compound	case	theory	remark	O 1s binding energy shift without final-state effects, relative to the O average in the defect-free film [eV]	change in the atom's initial-state O 1s binding energy on introducing the defect [eV]
InGaZnO4 in the amorphous state	O atom (bonded to 1 In, 1 Ga and 2 Zn; 2.60 Å from the defect) at interstitial H (charge +1; as a hydroxyl; nearest metals Zn at 2.5 Å, Ga at 2.5 Å, In at 2.6 Å, Zn at 2.6 Å and In at 2.9 Å)	r2SCAN meta-GGA	not checked against measurements; a learned potential made the glass; includes a lasting rearrangement of the glass; without the cell's charged background, about 0.2 eV higher per unit of positive charge; with the core hole its sign may differ	0.61	0.01